Calculated properties

Compound	Space group	Case	Theory	Remark	Result
Al₂Ti	Cmmm	Al vacancy adjacent to a N interstitial, V_Al on Wyckoff 4j, a < b	DFT (PBEsol)	not checked against measurements	relative formation energy of N (most stable site = 0) under extreme Al-rich conditions, at which a native defect forms at no energy cost 1.72 eV; relative formation energy of N (most stable site = 0) under extreme Ti-rich conditions, at which a native defect forms at no energy cost 0.99 eV; ΔE_f relative to the most stable N site (midpoint chemical potentials) 1.36 eV
Al₂La	Fd-3m	Al vacancy adjacent to a N interstitial	r2SCAN meta-GGA	not checked against measurements	relative formation energy of N (most stable site = 0) under extreme Al-rich conditions, at which a native defect forms at no energy cost 1.89 eV; relative formation energy of N (most stable site = 0) under extreme La-rich conditions, at which a native defect forms at no energy cost 0.57 eV; ΔE_f relative to the most stable N site (midpoint chemical potentials) 1.23 eV
Al5W	P6322	interstitial N next to a vacancy of Al, vacancy on the 2d Al site	r2SCAN meta-GGA	not checked against measurements; probably only metastable against splitting into two defects	relative formation energy of N (most stable site = 0) under extreme Al-rich conditions, at which a native defect forms at no energy cost 2.78 eV; relative formation energy of N (most stable site = 0) under extreme W-rich conditions, at which a native defect forms at no energy cost 2.24 eV; ΔE_f relative to the most stable N site (midpoint chemical potentials) 2.51 eV